First-principles data

With r2SCAN, we obtain for hexagonal barium strontium palladium germanide (BaSrPd<sub>4</sub>Ge<sub>2</sub>) [P-6m2] an electronic density of states at the Fermi level N(E<sub>F</sub>) of 0.51 per eV per atom.